Calculated properties

| Formula | Symmetry | Case | Theory | Remark | Result |
|---|---|---|---|---|---|
| AlN(10-10), with one NH2 on each top Al and one H on each top N | - | loss peak (mostly the symmetric N-H stretch of NH2 bonded to Hf) in the infrared difference spectrum (after less before, reacting groups only, field normal to the surface, 20 cm-1 line width) of the step N-H* + N-Hf(NH2)3* → (N)2Hf(NH2)2* + NH3 (earlier: HfCl4 binds at N-H and loses Cl as HCl, then NH3 replaces the grafted group's Cl with NH2, releasing HCl (three times)), 0.9 nm² cell | r²SCAN+rVV10 | the product may have lower forms | harmonic wavenumber 3492 cm-1 |
| amorphous In-Zn oxide (In:Zn = 1:2) | - | Zn atom (bonded to 4 O at 1.96 to 2.01 Å) (the higher in coupling of 2 such), defect-free, quenched sample 6 | LAK on r²SCAN geometries | such values missed their lab check; a learned potential made the glass | quadrupole coupling C_Q of ⁶⁷Zn 33.6 MHz |
| β-Ga$_2$O$_3$ | - | Ge substituting for Ga neighboring C substituting for O ($\mathrm{Ge_{Ga}}$–$\mathrm{C_{O}}$), in its lowest form at each charge | HSE06 hybrid DFT | the supercell may bias an open shell's anisotropy; not checked against measurements | change in formation energy at a hydrostatic volume change of -1.5% (charge 0) 60 meV; change in formation energy at a hydrostatic volume change of +1.5% (charge 0) -60 meV; change in formation energy at -2% biaxial strain in the (001) plane (charge 0) 230 meV; change in formation energy at +2% biaxial strain in the (001) plane (charge 0) -232 meV; change in formation energy at -1% strain under uniaxial stress along [100] (charge 0) 20 meV; change in formation energy at +1% strain under uniaxial stress along [100] (charge 0) -19 meV |
| cubic CdTe | - | Re substituting for Cd ($\mathrm{Re_{Cd}}$) | HSE06 hybrid DFT | spin-orbit coupling matters here, and is left out; less sure for a partly filled d or f shell; a charge may not be stable | transition level above valence band (+2/+1) 0.21 eV; transition level below conduction band (+2/+1) 1.36 eV |
| Zr solute at the Σ9(114)[1$\bar{1}$0] STGB in fcc Cu | - | one solute atom per 1.08 nm² | RPBE | the same calculation in r2SCAN missed its lab check | segregation energy from a substitutional site in bulk Cu (negative if bound) (most stable site) -0.77 eV |
| argutite (GeO$_2$) | - | Cr substituting for Ge ($\mathrm{Cr_{Ge}}$), charge +1, spin 1/2, about D2h symmetry, nucleus: O with 1 Cr at 1.84 Å and 2 Ge at 1.90 to 1.96 Å, 1.84 Å from the atom with the most spin, mean of 4 alike | r²SCAN on HSE06 geometries | - | quadrupole coupling eQVzz/h of ¹⁷O 3.53 MHz; net spin on the atom (in its Voronoi cell) -0.046 electrons |
| a-InZnO (In:Zn = 2:1) | - | Zn atom (bonded to 5 O; to 4 O without the defect; 3.49 Å from the defect) at an O vacancy (charge 0; the missing O was bonded to 3 In; nearest metals In at 1.3 Å, In at 1.7 Å, In at 3.4 Å, Zn at 3.5 Å and In at 3.5 Å) | r2SCAN meta-GGA | such values missed their lab check; a learned potential made the glass; the structure isn't a minimum in HSE06; it may ionize in a larger cell; includes a lasting rearrangement of the glass | quadrupole coupling C_Q of ⁶⁷Zn -20.5 MHz; field-gradient asymmetry η 0.56 |
| amorphous-phase Zr$_2$Al$_2$O$_7$ | - | reaction Al-O + HCl → Al-Cl + H-O of one molecule with one Al-O bond, at one 1.83 Å bond picked for a low product, with the attacked Al bonded to 5 O, and the leaving O to 2 Al and 1 Zr at angles of 111° and 127° to the bond | r²SCAN on r²SCAN+rVV10 geometries | the same calculation in r2SCAN+rVV10 missed its lab check on reaction energies; a learned potential made the glass; other bonds change too; the search is unsure in glasses with a metal; the molecule splits at another bond first; the attacked bond doesn't fully break | reaction energy (from the free gas and the empty glass, negative if favourable) 0.27 eV |
| amorphous phase of In-Ga-Zn-O with 10:1:1 cation stoichiometry | - | In atom (with a share of the trapped electrons; neighbours O at 2.04, 2.29, 2.41 and 2.55 Å; nearest metal In at 2.98 Å; 2.51 Å from the defect) at interstitial H (charge -1; as a hydroxyl; nearest metals In at 2.5 Å, In at 2.6 Å, In at 2.7 Å, In at 2.7 Å and In at 3.0 Å) | HSE06 ΔSCF on r²SCAN geometries | not checked against measurements; a learned potential made the glass; it may ionize in a larger cell; metals trap two of the electrons, and in HSE06 such forms are almost never as stable as charge +1; includes a lasting rearrangement of the glass; without the cell's charged background, about 0.2 eV higher per unit of positive charge | core-level In 3d binding-energy shift (relative to its element's mean in the defect-free film) -0.21 eV |
| the gas-phase oxidative addition RhH(PF3)3 + H2O → RhH2(OH)(PF3)3 | - | - | PBE0-D3(BJ)//ωB97X-D3(BJ) | the same calculation in ωB97M-V missed its lab check on transition metals' reaction enthalpies; a species has a lower, rearranged form | reaction enthalpy at 298 K 54.2 kJ/mol |
| clean Ir(111) | - | band of the skeletal bend at C bonded to three C and Pt (mixed with the skeletal bend at CH bonded to two C, Ir and Pt; Ir-C stretch of CH2 bonded to C and Ir; the 2nd highest in wavenumber of 3 such; one mode per cell) at the reacting site after the step Pt(MeCp)Me3 → C9H15Pt* + H* (Pt(MeCp)Me3 dissociates at a C-H bond of the ring's methyl), 1.0 nm² cell | r²SCAN+rVV10 | the product may have lower forms | share of the named motion in the band 46 % |
| monoclinic HfO2 | P21/c | Sn on Hf's site next to interstitial Li, charge 0, spin 1/2, about C1 symmetry, nucleus: Hf with 7 O at 2.03 to 2.27 Å, 3.94 Å from the atom with the most spin | HSE06 hybrid DFT | this charge is never the stable one; the isotropic part lacks core polarization | isotropic ¹⁷⁷Hf hyperfine coupling a 10.4 MHz; axial ¹⁷⁷Hf hyperfine coupling b (A∥ = a + 2b) 0.80 MHz |
| corundum (Al$_2$O$_3$) | - | interstitial O neighboring Si substituting for Al ($\mathrm{O_{i}}$–$\mathrm{Si_{Al}}$), charge 0, spin 1/2, about C1 symmetry, nucleus: Si with 6 O at 1.70 to 1.95 Å, part of the defect, 3.72 Å from the atom with the most spin | HSE06 hybrid DFT | this charge is never the stable one | net spin on the atom (in its Voronoi cell) 0.004 electrons; net s spin on the atom (in its PAW sphere) 0.001 electrons; net p spin on the atom (in its PAW sphere) 0.002 electrons; net d spin on the atom (in its PAW sphere) 0.001 electrons |
| InF$_3$(01$\bar{1}$2) slab | - | reaction In(CH3CN)2* + 3 F* → In vacancy + InF3(CH3CN)2(g) at a top In atom (originally bonded to 6 F), 1.17 nm² cell | r²SCAN+rVV10 | not checked against measurements; a state may be metastable | desorption energy of the etch product 4.17 eV |
| diamond cubic Si | Fd$\bar{3}$m, cubic | interstitial Fe neighboring a substitutional Au dopant ($\mathrm{Fe_{i}}$–$\mathrm{Au_{Si}}$), charge -1, spin 2, about Cs symmetry, nucleus: Si with 3 Si at 2.34 to 2.39 Å, 1 Au at 2.44 Å and 1 Fe at 2.63 Å, 2.63 Å from the atom with the most spin, mean of 2 alike | DD-PBE0 on HSE06 geometries | the ground state is unsure | net spin on the atom (in its Voronoi cell) 0.148 electrons |
| reaction 0.1071 Mo5Si3(s) + SiH3Cl(g) → 0.5357 MoSi2(s) + 1/4 SiCl4(g) + 3/2 H2(g) | - | - | optB88-vdW//rev-vdW-DF2 | not checked against measurements | electronic reaction energy -0.44 eV; reaction free energy with each gas at 1 bar (200 °C) -0.75 eV; reaction free energy with each gas at 1 bar (300 °C) -0.81 eV; reaction free energy with each gas at 1 bar (400 °C) -0.86 eV |
| Ru in place of one Ti atom 1.8 Å below the Si-terminated C54-TiSi2(111) surface | - | axes a < b < c | rev-vdW-DF2 | the clean surface is partly reconstructed | distance from Ru to the nearest Ti 3.06 Å |
| amorphous In-Ga-Zn oxide (In:Ga:Zn = 2:1:3) | - | O atom (bonded to 1 In and 2 Ga; 3.89 Å from the defect) at an O vacancy holding one H (charge -1; as H on metal; the missing O was bonded to 3 In and 1 Zn; nearest metals In at 2.0 Å, In at 2.1 Å, Zn at 2.4 Å, Zn at 3.2 Å and Zn at 3.2 Å) | r2SCAN meta-GGA | not checked against measurements; a learned potential made the glass; it may ionize in a larger cell; metals trap two of the electrons, and in HSE06 such forms are almost never as stable as charge +1; includes a lasting rearrangement of the glass; without the cell's charged background, about 0.2 eV higher per unit of positive charge; with the core hole its sign may differ | initial-state O 1s binding-energy shift (relative to its element's mean in the defect-free film) 0.18 eV; initial-state O 1s binding-energy shift (relative to the same atom without the defect) 0.09 eV |
| PdSi | Pnma, orthorhombic | free-standing [001] NW (diameter 0.43 nm), 6 atoms per repeat, as Pd3Si3 | r2SCAN meta-GGA | not checked against measurements; partly reconstructed from the ideal cut | excess energy over the bulk crystal (0 K) 1.377 eV/atom; excess energy per nominal surface area (0 K) 1.60 J/m² |
| diamond-cubic Ge | Fd$\bar{3}$m, cubic | interstitial H ($\mathrm{H_{i}}$), at the measured lattice, charge 0, spin 1/2, about D3d symmetry, nucleus: H with 2 Ge at 1.67 to 1.68 Å, part of the defect, 1.67 Å from the atom with the most spin | r²SCAN on HSE06 geometries | this charge is never the stable one; probably depends on the cell's size | isotropic ¹H hyperfine coupling a -39.1 MHz; axial ¹H hyperfine coupling b (A∥ = a + 2b) 9.99 MHz; net spin on the atom (in its Voronoi cell) 0.063 electrons |
| amorphous In-Zn oxide (In:Zn = 1:3) | - | O atom (bonded to 1 In and 3 Zn; 3.44 Å from the defect) at an O vacancy (charge 0; the missing O was bonded to 2 In and 1 Zn; nearest metals In at 2.0 Å, In at 2.1 Å, Zn at 2.6 Å, Zn at 2.8 Å and Zn at 3.4 Å) | LAK on r²SCAN geometries | such values missed their lab check; a learned potential made the glass; it may ionize in a larger cell | quadrupole coupling C_Q of ¹⁷O 2.21 MHz |
| (101) face of low cristobalite (SiO$_2$) bearing 4.9 Cl atoms per nm² | - | etch step (*O)3SiCl + HF(g) + HF(g) → (*O)2SiClF + *OH + HF(g) (HF breaking the Si-O back bond, with a second HF as the proton's relay), 1.63 nm² cell | HSE06-D3(BJ)//r²SCAN+rVV10 with a CCSD(T) cluster correction | r2SCAN+rVV10 missed its lab check on barriers | activation barrier (from the adsorbed state) 1.19 eV; transition-state energy (relative to the separated reactants) 0.71 eV; reverse barrier (from an intermediate) 0.24 eV |
| 4H-SiC | - | interstitial F neighboring Mg substituting for Si ($\mathrm{F_{i}}$–$\mathrm{Mg_{Si}}$), 4H polytype, charge 0, Cs symmetry, local vibrational mode: the 6th highest of 6, in a phonon gap | r2SCAN meta-GGA | its lab check passed, but had no case like this | isotope shift of the harmonic wavenumber (²⁶Mg in place of ²⁴Mg at the defect's Mg) -6.3 cm-1; isotope shift of the harmonic wavenumber (¹³C in place of ¹²C at a C 1.45 Å from the defect's F) -7.8 cm-1 |
| isolated Cr adatom at the B-type step (triangular microfacet) on Pt(111) | - | - | RPBE | - | energy at the step's foot relative to the terrace -0.611 eV |
| Y,V-codoped polar orthorhombic HfO$_2$ (Pca2₁) with 6.25% Y and 6.25% V on the cation sites | - | stress-free, one quasi-random Hf28Y2V2O64 cell, uniform polarization reversal with the polar and spacer layers swapping roles | DFT-LDA | the same calculation in r2SCAN+rVV10 missed its lab check; another path to the same state is lower; real films switch at far lower fields | intrinsic coercive field from the path's steepest slope (forward) 15.3 MV/cm; intrinsic coercive field from the path's steepest slope (backward) 14.4 MV/cm |
| diffusion of the pair of substitutional Mn and a vacancy on Ru sites in bulk CsCl-type RuAl | - | - | RPBE | not checked against measurements | migration barrier 2.16 eV |
| INT2 on the aqueous-phase pathway for Si–N bond breaking by H$_3$PO$_4$ in the Si(NH$_2$)$_2$(OH)-NHSiH$_3$ cluster model of silicon nitride | - | no further explicit waters, etchant at 1 mol/L, associative path; at this point: adduct | ωB97M-V/SMD//B3LYP-D4 | - | Si-N Wiberg bond order (bond to the leaving group) 0.76; intrinsic atomic orbital charge on the central Si 1.76 e; intrinsic atomic orbital charge on the leaving N -1.19 e |
| the reaction MoI4* → MoI3* + I* on Si-terminated tetragonal MoSi2(112) precovered with 6.5 CH3 per nm² | - | 1.24 nm² cell | harmonic transition-state theory on optB88-vdW//rev-vdW-DF2 | the same calculation in rev-vdW-DF2 missed its lab check on clean surfaces' barriers; the surface itself rearranges; the layer has a lower arrangement that the search missed; the barrier may be far too high, as the path may not begin at the reactant's lowest pose; the layer rearranges into a higher form than its reference, and a lower one may exist; close to its periodic image, so may depend on the cell's size; may include a further rebuilding of the surface; getting through the layer probably has a higher barrier; may be too fast, as any rise to the separated fragments isn't counted | log10 of the forward rate constant in s⁻¹ (200 °C) -0.4; log10 of the forward rate constant in s⁻¹ (300 °C) 1.5; log10 of the forward rate constant in s⁻¹ (400 °C) 2.9 |
| ordered In$_{0.25}$Al$_{0.75}$As | P$\bar{4}$3m, cubic | vanadium substituting for Al, an ordered alloy | DD-RSH-CAM | - | distance from the V atom to its nearest neighbour, As (charge 0) 2.51 Å; displacement of the V atom from the lattice site (charge 0) 0.01 Å; distance from the V atom to its nearest neighbour, As (charge -1) 2.56 Å; displacement of the V atom from the lattice site (charge -1) 0.13 Å |
| amorphous phase of In-Ga-Zn-O with 4:1:1 cation stoichiometry | - | O atom (neighbours Ga at 1.82 Å (which has 4 O), In at 2.10 Å (4 O), In at 2.14 Å (5 O); 2.39 Å from the defect) at an O vacancy (charge 0; the missing O was bonded to 2 In and 1 Ga; nearest metals Ga at 1.6 Å, In at 1.8 Å, In at 2.5 Å, In at 3.3 Å and In at 3.5 Å) | HSE06 on r²SCAN geometries | such values missed their lab check; a learned potential made the glass | quadrupole coupling C_Q of ¹⁷O 5.10 MHz; field-gradient asymmetry η 0.45 |
| solid Fe(C5F5)(C5H5) (C5F5 has SMILES Fc1c(F)c(F)[c-](F)c1F) | - | molecular crystal, space group P21/m, 2 formula units per primitive cell | rev-vdW-DF2 | this method missed its lab check on differences between like compounds; melting and decomposition are ignored; this method overstates metal-organics' vapor pressures, on average over tenfold; this functional's sublimation energies depend on the pseudopotentials | log10 of the vapor pressure in Pa (0 °C) 0.0; log10 of the vapor pressure in Pa (25 °C) 1.2; log10 of the vapor pressure in Pa (50 °C) 2.2; log10 of the vapor pressure in Pa (100 °C) 3.8; sublimation temperature at a vapor pressure of 1 Torr 320 K |
| superlattice of alternating (001) layers of perovskite CaTiO$_3$ and CaHfO$_3$ | - | 1 and 1 cation planes in turn, stress-free, space group P21, pseudocubic axes a ≤ b | DFT-LDA | the same calculation in r2SCAN+rVV10 missed its lab check; the cell is polar, so this may be a frozen ferroelectric's response | soft-mode frequency along a 91 cm-1; soft-mode frequency along b 119 cm-1; soft-mode frequency along c 126 cm-1; soft-mode share of the ionic permittivity along a 0.37; soft-mode share of the ionic permittivity along b 0.16; soft-mode share of the ionic permittivity along c 0.15 |